DFT results

crystal	symmetry	case	theory	result
D019 SnV3	P63/mmc	(0001) in-plane biaxial strain of -0.5%	PET-MAD-S 1.6 (machine-learned potential)	energy relative to the unstrained structure 0.535 meV per atom; average in-plane stress (tensile positive) -1.124 GPa
CoPt2Si3Ti3	P3m1	(0001) in-plane biaxial strain of -2%	PET-OMAD-S (machine-learned potential)	energy relative to the unstrained structure 6.967 meV per atom; average in-plane stress (tensile positive) -3.776 GPa
Al3As3GaSb	P3m1	+2.4% biaxial strain parallel to (0001), zero out-of-plane strain	DFT-r2SCAN	energy relative to the unstrained structure 14.00 meV per atom; average in-plane stress (tensile positive) 3.635 GPa
AlBiHfPt2Zr	I-4	uniaxial strain ∥ [001]: +1%	PET-OMAD-S+D3(BJ) (machine-learned potential)	energy relative to the unstrained structure 0.969 meV per atom; tension-positive uniaxial stress 1.527 GPa
As2GaIn4P3	Imm2	(001) in-plane biaxial strain of -1%	DFT-r2SCAN	energy relative to the unstrained structure 1.633 meV per atom; average in-plane stress (tensile positive) -0.989 GPa
NNi8	Fm-3m	uniaxial strain ∥ [001]: +1%	MACE-MPA-0 (machine-learned potential)	energy relative to the unstrained structure 0.542 meV per atom; tension-positive uniaxial stress 1.694 GPa
RuAl3	P63/mmc	+1% biaxial strain in the (11-20) plane	MACE-MPA-0 (machine-learned potential)	energy relative to the unstrained structure 2.407 meV per atom; average in-plane stress (tensile positive) 2.452 GPa
hexagonal delafossite CuO2Sc	-	[1-100], [11-20] shear strain component = +1.2%	rigid-ion Morse (force field)	energy relative to the unstrained structure 0.449 meV per atom; shear stress τ 0.942 GPa